Computed values

Co₂Pm₅O₁₂ (space group C2/m); r2SCAN+U (remark: 4f levels left out); computed Eg (insulating spin channel): 1.48 eV
Ga₃IrCo₂Hf₃ (space group P-62m); r2SCAN meta-GGA; orbital-resolved DOS at EF for Hf 5d (eV⁻¹ per Hf atom): 0.67; orbital-resolved DOS at EF for Co 3d (eV⁻¹ per Co atom): 0.73; orbital-resolved DOS at EF for Ir 5d (eV⁻¹ per Ir atom): 0.51; orbital-resolved DOS at EF for Ga 4s (eV⁻¹ per Ga atom): 0.019; orbital-resolved DOS at EF for Ga 4p (eV⁻¹ per Ga atom): 0.52